DFT results

compound; system; method; remark; result
one additional Cl atom incorporated in an amorphous Ti42C17N41 matrix; in one cell, at the highest saddle of the easiest endless path, with nearby atoms Ti 2.21, Ti 2.30, Ti 2.33, C 2.36 Å away; r²SCAN; "a learned potential made the glass; no mode is imaginary here, as the unstable one also moves the host"; "vibrational frequency ν_min of Cl (lowest of 3 modes, fixed host) 186 cm^-1; intermediate of the three vibrational eigenfrequencies of the Cl atom in a static host 348 cm^-1; highest of the three normal-mode frequencies of chlorine in a rigid host 457 cm^-1"
subsurface interstitial Cl beneath the Mo/Si-terminated tetragonal MoSi2(110) surface; energetically most favourable site 2.15–4.3 Å into the slab, at 1.9 Cl atoms per square nanometre; rev-vdW-DF2; metastable, as a structure with a displaced host atom lies over 1 eV lower; "vibrational wavenumber of Cl in the frozen host (lowest of its three modes) 236 cm^-1; Cl vib. freq. (fixed host, 2nd highest of 3 modes) 331 cm^-1; highest of the three Cl normal-mode frequencies in a rigid host 493 cm^-1"
atomic Cl adsorbate on the Ta(110) slab; Cl coverage 1.6 atoms/nm², lowest-energy site; rev-vdW-DF2; -; "vibrational wavenumber of Cl in the frozen host (lowest of its three modes) 97 cm^-1; Cl vib. freq. (fixed host, 2nd highest of 3 modes) 161 cm^-1; highest of the three Cl normal-mode frequencies in a rigid host 236 cm^-1"
atomic Cl on the Al-terminated γ-TiAl(110) surface; indices of the four-atom cell, 1.5 Cl atoms/nm², most stable site; rev-vdW-DF2; -; "vibrational wavenumber of Cl in the frozen host (lowest of its three modes) 64 cm^-1; Cl vib. freq. (fixed host, 2nd highest of 3 modes) 89 cm^-1; highest of the three Cl normal-mode frequencies in a rigid host 213 cm^-1"